Calculated properties

crystal  case  method  remark  ¹⁷O quadrupolar coupling constant C_Q [MHz]  electric-field-gradient (EFG) asymmetry η
low-density a-InGaZnO₄ (ρ = 5.53 g/cm³)  O atom (bonded to 1 In, 1 Ga and 1 Zn at 1.81 to 2.16 Å), pristine, quenched model 1  r²SCAN  such values missed their lab check; a learned potential made the glass; the sign means little, as η is near 1  -3.41  0.94